- Ni3Sn2Bi2 (space group C2/m), biaxially strained by +4.5% in the (001) plane: PET-OMAD-S (machine-learned potential) (remark: doubtful: the cell's symmetry or starting geometry may have kept it from a lower structure) strain-induced change in total energy 24.44 meV/atom, average in-plane normal stress (+ tensile, − compressive) 4.315 GPa